With r2SCAN meta-GGA, we obtain for the (103) surface of BaAuZn2Ge in I4mm a surface energy σ of 0.69 J/m2. Calculations on the (011̄1) facet of Zr₃Co intermetallic in P3̄m1 with r2SCAN meta-GGA yield a surface energy σ of 1.48 J/m2. Calculations on the (100) facet of palladium boride (Pd₅B₂) in C2/c with RPBE yield a surface energy σ of 1.15 J/m2. Calculations on an antiperovskite Sr₃PbO(211) slab with r2SCAN meta-GGA yield a surface energy σ of 0.76 J/m2. With r2SCAN meta-GGA, we obtain for the (011) facet of hafnium platinum nitride (Hf₃PtN) in Cmcm a surface energy σ of 2.17 J/m2. With r2SCAN meta-GGA, we obtain for a RhPSe(201) slab in P2₁3 a surface energy σ of 1.48 J/m2. With r2SCAN meta-GGA, we obtain for the (031) facet of Lu₃Pd intermetallic in Pnma a surface energy σ of 1.21 J/m2. With r2SCAN+D3, we obtain for a BiTeSe₄(011) slab in P2/m a surface energy σ of 0.25 J/m2.